Simulation summary

EAM (force field) predicts that NiCu2Al (R-3m) has a Voigt–Reuss–Hill shear modulus of 26.96 GPa, a Hill-averaged Young's modulus of 72.46 GPa, a C11 of 124.7 GPa, a C12 of 56.23 GPa, a C13 of 43.54 GPa and a C33 of 160.9 GPa. PET-MAD-S 1.6 (machine-learned potential) predicts that AlIn3Ga2P2Sb4 (C2) has a Voigt–Reuss–Hill shear modulus of 27.64 GPa, a Hill-averaged Young's modulus of 70.54 GPa, a highest zone-center phonon frequency of the computed cell of 362.4 cm^-1, a mixing energy relative to In2GaPSb2 and Al2GaPSb2 in the I-4m2 structure of 1.667 meV/atom, an isotropic Poisson ratio (VRH) of 0.276 and an estimated Vickers hardness (empirical correlation) of 4.174 GPa. PET-OMat-S (machine-learned potential) gives CaNiZnP2 (I-4m2) a Voigt–Reuss–Hill shear modulus of 28.20 GPa, a Hill-averaged Young's modulus of 74.79 GPa, a C11 of 159.5 GPa, a C12 of 44.18 GPa, a C13 of 59.00 GPa and a C33 of 65.22 GPa. PET-OMAD-S (machine-learned potential) predicts that Hf2Ta2NbC5 (R-3m) has a Voigt–Reuss–Hill shear modulus of 169.0 GPa, a Hill-averaged Young's modulus of 419.2 GPa, a C11 of 483.5 GPa, a C12 of 144.0 GPa, a C13 of 181.2 GPa and a C33 of 439.9 GPa. PET-OMat-S+D3(BJ) (machine-learned potential) predicts that Mg2SnBr6 (C2/m) has a Voigt–Reuss–Hill shear modulus of 9.39 GPa, a Hill-averaged Young's modulus of 23.77 GPa and an isotropic Poisson ratio (VRH) of 0.266. MACE-MPA-0+D3(BJ) (machine-learned potential) gives ordered Mg0.5Zn0.5Se (R3m) a Voigt–Reuss–Hill shear modulus of 20.39 GPa, a Hill-averaged Young's modulus of 54.60 GPa, a C11 of 90.77 GPa, a C12 of 43.21 GPa, a C13 of 35.41 GPa and a C33 of 97.96 GPa. PET-OMat-S (machine-learned potential) predicts that ZnHg3Cd4Te8 (C2) has a Voigt–Reuss–Hill shear modulus of 14.11 GPa, a Hill-averaged Young's modulus of 37.25 GPa, a highest zone-center phonon frequency of the computed cell of 153.0 cm^-1, a mixing energy relative to ZnCdTe2 and HgCdTe2 in the I-42d structure of 3.531 meV/atom, an isotropic Poisson ratio (VRH) of 0.320 and a longitudinal wave speed cL in a polycrystal of 2.927 km s⁻¹. PET-OMat-S (machine-learned potential) predicts that Fe6AsP2 (P-6) has a Voigt–Reuss–Hill shear modulus of 82.28 GPa, a Hill-averaged Young's modulus of 216.5 GPa, a highest zone-center phonon frequency of the computed cell of 434.8 cm^-1 and a mixing energy relative to Fe2P and Fe2As in the P-62m structure of -8.321 meV/atom. PET-OMat-S (machine-learned potential) gives ordered Au2As0.5P2.5 (Cm) a Voigt–Reuss–Hill shear modulus of 28.90 GPa, a Hill-averaged Young's modulus of 77.38 GPa, a highest zone-center phonon frequency of the computed cell of 447.0 cm^-1, a mixing energy relative to Au2P3 and Au2As3 in the C2/m structure of -9.907 meV/atom, an isotropic Poisson ratio (VRH) of 0.339 and a longitudinal wave speed cL in a polycrystal of 3.736 km s⁻¹. SevenNet-0 (machine-learned potential) predicts that CrFeN2 (P3m1) (remark: doubtful: it relaxed to a cell whose proportions differ from the given one's by over 8%) has a Voigt–Reuss–Hill shear modulus of 18.89 GPa, a Hill-averaged Young's modulus of 54.07 GPa, a C11 of 160.3 GPa, a C12 of 119.9 GPa, a C13 of 117.6 GPa and a C33 of 154.9 GPa. PET-MAD-S 1.6+D3(BJ) (machine-learned potential) gives NbMoReS6 (Cm) a Voigt–Reuss–Hill shear modulus of 33.43 GPa, a Hill-averaged Young's modulus of 82.47 GPa and an isotropic Poisson ratio (VRH) of 0.234. PET-MAD-S 1.6 (machine-learned potential) gives In2Ga2As2SbP (Pm) a Voigt–Reuss–Hill shear modulus of 31.29 GPa, a Hill-averaged Young's modulus of 79.27 GPa, a highest zone-center phonon frequency of the computed cell of 325.5 cm^-1, a mixing energy relative to InGaAsSb and InGaAsP in the Pmn21 structure of 14.27 meV/atom, an isotropic Poisson ratio (VRH) of 0.267 and an estimated Vickers hardness (empirical correlation) of 4.725 GPa. MACE-MPA-0 (machine-learned potential) gives ScAlIn2O6 (R3) a Voigt–Reuss–Hill shear modulus of 77.34 GPa, a Hill-averaged Young's modulus of 201.4 GPa, a C11 of 300.1 GPa, a C12 of 145.1 GPa, a C13 of 102.0 GPa and a C33 of 247.0 GPa. PET-MAD-S 1.6+D3(BJ) (machine-learned potential) gives ordered Ga0.8Al0.2P (R3m) a Voigt–Reuss–Hill shear modulus of 49.66 GPa, a Hill-averaged Young's modulus of 123.9 GPa, a C11 of 157.9 GPa, a C12 of 48.49 GPa, a C13 of 38.35 GPa and a C33 of 169.2 GPa. PET-OMAD-S (machine-learned potential) gives W3Ta3B2P2 (Amm2) a Voigt–Reuss–Hill shear modulus of 110.9 GPa, a Hill-averaged Young's modulus of 291.5 GPa and a highest zone-center phonon frequency of the computed cell of 570.5 cm^-1. DFT-PBEsol gives In2GaSb3 (Imm2) a Voigt–Reuss–Hill shear modulus of 23.66 GPa, a Hill-averaged Young's modulus of 60.70 GPa, an isotropic Poisson ratio (VRH) of 0.283, an estimated Vickers hardness (empirical correlation) of 3.572 GPa, a longitudinal wave speed cL in a polycrystal of 3.702 km s⁻¹ and a speed of sound (shear waves, polycrystal) of 2.037 km s⁻¹. EAM (force field) gives L12 Pd3Au a Voigt–Reuss–Hill shear modulus of 41.52 GPa, a Hill-averaged Young's modulus of 115.8 GPa, an alloy formation energy referenced to the Fm-3m phases of palladium and gold of -29.40 meV/atom, an isotropic Poisson ratio (VRH) of 0.394, a longitudinal wave speed cL in a polycrystal of 4.114 km s⁻¹ and a speed of sound (shear waves, polycrystal) of 1.720 km s⁻¹. PET-OMat-S (machine-learned potential) gives Zr2VZn3 (R-3m) a Voigt–Reuss–Hill shear modulus of 38.50 GPa, a Hill-averaged Young's modulus of 102.0 GPa, a highest zone-center phonon frequency of the computed cell of 287.5 cm^-1, a mixing energy relative to ZrV2 and ZrZn2 in the Fd-3m structure of 55.67 meV/atom, an isotropic Poisson ratio (VRH) of 0.325 and a longitudinal wave speed cL in a polycrystal of 4.603 km s⁻¹. Stillinger-Weber (force field) predicts that ordered Hg0.4Zn0.6S (R3m) has a Voigt–Reuss–Hill shear modulus of 27.70 GPa, a Hill-averaged Young's modulus of 75.05 GPa, a C11 of 130.0 GPa, a C12 of 67.17 GPa, a C13 of 63.23 GPa and a C33 of 127.2 GPa. PET-OMat-S+D3(BJ) (machine-learned potential) predicts that ordered CdS0.5Se0.5 (P-4m2) has a Voigt–Reuss–Hill shear modulus of 15.20 GPa, a Hill-averaged Young's modulus of 41.67 GPa, a C11 of 80.28 GPa, a C12 of 32.95 GPa, a C13 of 47.89 GPa and a C33 of 64.82 GPa. SevenNet-0 (machine-learned potential) predicts that SrYTiB2O7 (R3) has a Voigt–Reuss–Hill shear modulus of 6.80 GPa, a Hill-averaged Young's modulus of 19.70 GPa, a highest zone-center phonon frequency of the computed cell of 1164 cm^-1 and an isotropic Poisson ratio (VRH) of 0.448. PET-OMat-S+D3(BJ) (machine-learned potential) gives CsK3I2Br2 (I4/mmm) a Voigt–Reuss–Hill shear modulus of 5.97 GPa, a Hill-averaged Young's modulus of 15.56 GPa, a C11 of 31.59 GPa, a C12 of 2.88 GPa, a C13 of 3.70 GPa and a C33 of 34.55 GPa. DFT-PBE gives ordered GaSb0.25As0.75 (P-43m) a Voigt–Reuss–Hill shear modulus of 35.48 GPa, a Hill-averaged Young's modulus of 87.61 GPa and a mixing energy relative to GaSb and GaAs in the F-43m structure of 24.57 meV/atom. PET-OMAD-S (machine-learned potential) predicts that Sr3Ca3Au2Zn2 (Amm2) has a Voigt–Reuss–Hill shear modulus of 13.66 GPa, a Hill-averaged Young's modulus of 35.74 GPa, a highest zone-center phonon frequency of the computed cell of 164.3 cm^-1, an isotropic Poisson ratio (VRH) of 0.309, a longitudinal wave speed cL in a polycrystal of 3.107 km s⁻¹ and a speed of sound (shear waves, polycrystal) of 1.635 km s⁻¹. PET-OMat-S (machine-learned potential) gives BaMg2Tl (Fm-3m) a Voigt–Reuss–Hill shear modulus of 7.77 GPa, a Hill-averaged Young's modulus of 20.85 GPa, a C11 of 32.79 GPa, a C12 of 16.65 GPa, a C44 of 7.57 GPa and an isotropic Poisson ratio (VRH) of 0.342. PET-OMat-S (machine-learned potential) predicts that HfTiGe2Si2 (F222) has a Voigt–Reuss–Hill shear modulus of 83.86 GPa and a Hill-averaged Young's modulus of 204.3 GPa. DFT-PBE predicts that HgZn2S2Se (P3m1) has a Voigt–Reuss–Hill shear modulus of 21.85 GPa, a Hill-averaged Young's modulus of 58.03 GPa, a C11 of 81.24 GPa, a C12 of 40.17 GPa and a C13 of 37.78 GPa. EAM (force field) predicts that Fe3CoPdNi (Amm2) has a Voigt–Reuss–Hill shear modulus of 44.89 GPa, a Hill-averaged Young's modulus of 122.1 GPa, an isotropic Poisson ratio (VRH) of 0.360, a longitudinal wave speed cL in a polycrystal of 4.795 km s⁻¹, a speed of sound (shear waves, polycrystal) of 2.241 km s⁻¹ and a Debye temperature derived from elastic moduli of 327.0 K. MACE-MPA-0 (machine-learned potential) predicts that CdAl7 (P2/m) has a Voigt–Reuss–Hill shear modulus of 19.95 GPa and a Hill-averaged Young's modulus of 55.02 GPa. SevenNet-l3i5+D3(BJ) (machine-learned potential) gives Mg6CdHgZn4O12 (P1) a Voigt–Reuss–Hill shear modulus of 34.30 GPa, a Hill-averaged Young's modulus of 93.75 GPa, a highest zone-center phonon frequency of the computed cell of 599.2 cm^-1 and a mixing energy relative to Mg3CdZn2O6 and Mg3HgZn2O6 in the P1 structure of 0.320 meV/atom. PET-OMat-S (machine-learned potential) predicts that RuNiGe2 (P4/mmm) has a Voigt–Reuss–Hill shear modulus of 32.87 GPa, a Hill-averaged Young's modulus of 92.42 GPa, a C11 of 230.7 GPa, a C12 of 117.2 GPa, a C13 of 139.4 GPa and a C33 of 218.8 GPa. MACE-MPA-0 (machine-learned potential) gives Nb8FeCoSi2 (P422) a Voigt–Reuss–Hill shear modulus of 86.85 GPa, a Hill-averaged Young's modulus of 227.7 GPa, a highest zone-center phonon frequency of the computed cell of 363.1 cm^-1, a mixing energy relative to Nb4FeSi and Nb4CoSi in the P4/mcc structure of 1.616 meV/atom, an isotropic Poisson ratio (VRH) of 0.310 and a longitudinal wave speed cL in a polycrystal of 6.364 km s⁻¹.